Calculated properties

## C2H5AsO2 (P1), at 4 GPa
PBEsol+D3(BJ)-ATM+SOC results
calculated smallest direct gap: 3.724 eV

## CdMgCs4Si2 (C2/m)
HSE results
calculated smallest direct gap: 0.714 eV

## CaSeF6 (C2/m)
DD-RSH-CAM results
calculated smallest direct gap: 8.680 eV
median energy of the optical transitions: 12.95 eV

## PtSSe (P3m1), -1.5% biaxial strain in the (0001) plane
vdW-DF results
calculated smallest direct gap: 0.797 eV

## antifluorite magnesium germanide (Fm-3m)
WC results
remark: doubtful: the gap is so narrow that the bands may be crossed or inverted
calculated smallest direct gap: 0.990 eV
experiment: smallest direct gap 1.64 eV (antifluorite, E0 transition at k = 0, tentative assignment, electroreflectance)

## Tl3AsS3 (R3m)
HSE06@PBE results
calculated smallest direct gap: 1.284 eV

## Li5PTe (P4/mmm)
r²SCAN0 results
calculated smallest direct gap: 3.303 eV

## Ga3In5Se7S (P3m1), +0.8% biaxial strain in the (0001) plane
PBEsol+D3(BJ) results
calculated smallest direct gap: 0.430 eV

## PdNiSr2Se4 (C2/m)
evGW@r²SCAN results
calculated smallest direct gap: 0.698 eV

## Li3Na2RbP2 (R-3m)
TASK results
calculated smallest direct gap: 2.682 eV

## Pt2SnS3Se3 (P3m1), -1.6% biaxial strain in the (0001) plane
DD-RSH-CAM+SOC results
calculated smallest direct gap: 1.538 eV

## Zn3Pb2Te5 (R3m), at 3 GPa
BEEF-vdW results
calculated smallest direct gap: 1.056 eV

## C16H22Br6F2Sb2Sn (P-1)
rVV10 results
calculated smallest direct gap: 1.518 eV

## Ti3Si4C7 (R3m)
TPSS results
calculated smallest direct gap: 1.202 eV

## Ge2Sn3ZnO6 (P4mm), at 1 GPa
EV93 results
calculated smallest direct gap: 1.270 eV

## KNbO3 (potassium niobate) (Pm-3m), +1% uniaxial strain along [001]
AK13 results
calculated smallest direct gap: 2.553 eV

## SrPbF6 (strontium hexafluoroplumbate) (R-3)
DD-PBE0 results
calculated smallest direct gap: 6.982 eV

## Zn5Cd3S4Se4 (P3m1)
DD-PBE0 results
calculated smallest direct gap: 1.860 eV

## titanite-type CaGe2O5 (C2/c), at 16 GPa
Hartree-Fock results
calculated smallest direct gap: 14.96 eV

## CsRbLa2O4 (P-6m2), -3% uniaxial strain along [1-100], other dimensions held
HSE results
calculated smallest direct gap: 4.409 eV
median energy of the optical transitions: 10.74 eV
energy relative to the unstrained cell: 9.991 meV/atom
uniaxial stress, positive in tension: -5.072 GPa

## 3R-tungsten disulfide (R3m), +1.5% uniaxial strain along [1-100], other dimensions held
GLLB-SC results
calculated smallest direct gap: 2.192 eV
experiment: unstrained WS2 (3R, R3m): smallest direct gap 2.06 eV (77 K, A exciton transition energy, exciton binding not added)

## Zn3Hg3S2Se4 (P3m1)
SCAN0 results
calculated smallest direct gap: 1.439 eV

## TaK3SeTe3 (R3m), +0.5% uniaxial strain along [0001]
GLLB-SC results
calculated smallest direct gap: 2.418 eV

## ScSF (P4/nmm)
MS-B86bl results
calculated smallest direct gap: 1.132 eV

## C4H16Cl6N2Pt (Immm), -0.8% uniaxial strain along [100]
HSE06+D3(BJ) results
calculated smallest direct gap: 3.575 eV

## antifluorite rubidium oxide (Fm-3m), at 1.5 GPa
TASK results
calculated smallest direct gap: 4.593 eV

## HgAgRbSe2 (I-4m2)
SCAN0 results
calculated smallest direct gap: 1.642 eV

## Cd3HgTe4 (Fmm2), +1.5% uniaxial strain along [110]
M06-SX results
calculated smallest direct gap: 1.113 eV
experiment: Cd0.75Hg0.25Te (alloy, F-43m): optical gap 1.03 eV (film, electrodeposited, annealed at 300 C, optical absorption)

## PbMg5Se4Te2 (P3m1)
DD-RSH-CAM results
calculated smallest direct gap: 2.623 eV

## Zn2Cd3Se4Te (R3m)
HSE results
calculated smallest direct gap: 0.743 eV
hole mass (harmonic mean over directions): 0.324 m_e

## Mg2SeS (Pmc21)
evGW0@r²SCAN results
calculated smallest direct gap: 5.013 eV
median energy of the optical transitions: 8.638 eV

## MoSe2 (molybdenum diselenide) (P-6m2), at 2 GPa
HSE results
calculated smallest direct gap: 1.899 eV
hole mass (harmonic mean over directions): 0.875 m_e
median energy of the optical transitions: 4.308 eV
experiment: MoSe2 (2H, P63/mmc) at ambient pressure: smallest direct gap 1.69 eV (single crystal, 77 K, A exciton series limit, E perpendicular to c, exciton absorption series); MoSe2 (phase not stated): hole mass 0.67 m_e (monolayer, spin-resolved, lighter of two spin-split valence bands)